Calculated properties

An Ag-for-Mn substitution (next to 1 Fe, 1 Mn, 8 Ni and 2 Pt) in Ni8Pt3Fe3Mn2 in Pm (1 out of 4) was studied in DFT-PBEsol, where its unit cell dimension a equals 4.427 Å, its unit cell dimension b equals 5.155 Å, its lattice parameter c equals 8.553 Å, its ⟨dNN⟩ (dopant site, 12-fold coordination) equals 2.613 Å and its atomic volume change ΔΩ/Ω0 equals 1.120 %.

A (100)-oriented surface of GaAg2Sr2 in C2/c (15.0 Å slab) was studied in hybrid DFT (HSE06) (remark: doubtful: it includes the strain energy of another functional's geometry), where its surface energy σ equals 0.53 J/m^2.

Within DFT (r2SCAN), a (10-10)-oriented surface of Cu3Sc3SiGe2 in P-62m (22.2 Å slab) is found to have a mean distance to the closest neighbouring atom of 2.574 Å, a distance between the top and bottom atomic planes of the slab of 21.34 Å and a minimum distance between any two atoms of 2.439 Å.

Within DFT-PBEsol, a neutral vacant Hf site (site 1 of 2) in Zr2Hf3C4N in R-3m (30-atom host supercell, chemical potentials taken from the elemental phases) (remark: doubtful: it relaxed to a cell whose proportions differ from the given one's by over 8%) is found to have an E_form of 9.35 eV.

A Co-for-Cu substitution in CuPd5Mn2 in I4/mmm (1 out of 4) was studied in hybrid DFT (HSE06), where its substitution energy equals -0.48 eV.

Within DFT-PBEsol, Cd3MgSTe3 in R3m is found to have a mean atomic volume of 31.4 A^3/atom.

Within HISS, a Se-for-O substitution (site 1 of 3) in potassium pyrovanadate (K4V2O7) in C2/m (doped with 14.3% selenium) is found to have a theoretical max. energy gap near EF of 4.278 eV and a theoretical energy of the lowest unoccupied state relative to the highest occupied state of 4.278 eV.

The (110) surface of CV2 in Pbcn (3.5 Å film) was studied in hybrid DFT (HSE06), where its electronic DOS in a window of about ±0.2 eV centered on the Fermi energy equals 0.314 states/eV per atom.

A neutral vacant Fe site in Co3FeSi4 in R3 (32-site supercell) was studied in DFT (r2SCAN) (remark: doubtful), where its net spin magnetic moment per cell equals 3.526 μ_B.

Within PET-OMat-S (machine-learned potential), Ca substituting for Ba in LiBa2RuO6 in Fm-3m (1 in 8) is found to have a substitution energy of 0.60 eV.

Within hybrid DFT (HSE06), the (001) surface of SrNiO3 in Pnma (8.0 Å film) is found to have a magnetic moment of 0.27 μB/atom.

A Co-for-Al substitution in AlTa2C MAX phase (1 out of 8) was studied in hybrid DFT (HSE06), where its substitution energy equals 1.00 eV.

Within DFT (r2SCAN), a neutral In vacancy (site 1 of 2) in In2Ga6N7As in P3m1 (48-atom cell) is found to have an average displacement of first-nearest-neighbor atoms away from the defect site of 0.082 Å and a max. displacement of host atoms of 0.102 Å.

A (101)-oriented surface of Ta4HfSi3 in I4/mcm (9.0 Å slab) was studied in HISS, where its work function Φ equals 4.09 eV.

Within MS-PBEl, a (110)-oriented surface of CuHf3 in P4/mmm (6.6 Å slab) (remark: doubtful: it includes the strain energy of another functional's geometry) is found to have a surface energy σ of 1.85 J/m^2.

Within r2SCAN+rVV10, an In-for-Cd substitution (next to 4 Te) in Cd2Mg2SeTe3 in R3m (1 out of 8) (remark: doubtful: it includes the strain energy of another functional's geometry) is found to have a substitution energy of 1.02 eV.

Co2Mn3 in C2/c was studied in PET-OMat-S (machine-learned potential), where its bulk modulus equals 142 GPa.

MoLa2STe4 in Pm was studied in rev-vdW-DF2, where its mean atomic volume equals 28.9 A^3/atom.

A (100)-oriented surface of WSi2C3 in Imm2 (9.1 Å slab) was studied in PET-OMat-S (machine-learned potential), where its surface energy σ equals 1.82 J/m^2.

F substituting for O in MnPbTeO6 in P312 (16.7% F) was studied in DFT (r2SCAN) (remark: not the ground state), where its net spin magnetic moment per cell equals 4 μ_B and its highest spin moment of any atom equals 3.424 μ_B.

NiSc5 in P-1 was studied in WC, where its electronic DOS in a window of about ±0.4 eV centered on the Fermi energy equals 1.387 states/eV per atom.

Substitutional Rh (site 2 of 2) in germanium (Ge) in P43212 (1 out of 24) was studied in PET-OMat-S (machine-learned potential), where its substitution energy equals 0.56 eV.

A (110)-oriented surface of BiCaO2I in Cmcm (5.2 Å slab) was studied in hybrid DFT (HSE06), where its theoretical Eg (direct) equals 4.303 eV.

Within DFT (r2SCAN), In6NSbP2As2 in Cm is found to have a mean atomic volume of 26.1 A^3/atom.

Within rev-vdW-DF2, a 2D sheet of TlHgF6 in P-1 (2 layers thick) is found to have a mean distance to the closest neighbouring atom of 2.079 Å, a vertical height h between the lowest and highest atoms of 6.921 Å and an average interlayer distance d of 4.119 Å.

Within optPBE-vdW, a neutral Ta vacancy in Ta3Pt in Pm-3n (32-atom cell) is found to have an electronic DOS in a window of about ±0.4 eV centered on the Fermi energy of 0.859 states/eV per atom.

Within rVV10, a neutral S vacancy (site 6 of 7) in Mo3ReS7Te in Pm (24-atom cell, from the pure elements) is found to have an E_form of 3.02 eV.

The (100) surface of MgPt5Ag2 in I4/mmm (3.9 Å film) was studied in r2SCAN+SOC, where its EA equals 4.87 eV.

The (110) surface of TiMnIrZn in F-43m (4.2 Å film) was studied in r2SCAN+rVV10 (remark: doubtful), where its magnetic moment equals 0.73 μB/atom.

Within HSE06+D3(BJ), a neutral Hg-on-Cd antisite in CdHgTe2 in P21/c (32-atom cell, from the pure elements) (remark: doubtful: it includes the strain energy of another functional's geometry) is found to have an E_form of 0.55 eV.

A Zr-for-Al substitution in Rh2O3(II)-type alumina (1 out of 16) was studied in AM05, where its net spin magnetic moment per cell equals 0.998 μ_B and its highest spin moment of any atom equals 0.674 μ_B.

Within rev-vdW-DF2, a neutral vacant N site (next to 4 W) in WTiN2 in P3m1 (32-site supercell) is found to have an electronic DOS in a window of about ±0.4 eV centered on the Fermi energy of 0.513 states/eV per atom.